At the Quantum ESPRESSO (PBE, charged gate) level, 3% compressively strained H–Si2–CH3 with a sheet hole concentration of 1.65×10¹³ cm⁻² shows a gate bias (VG) of -1.19 V and a capacitance equivalent thickness of 1.70 nm.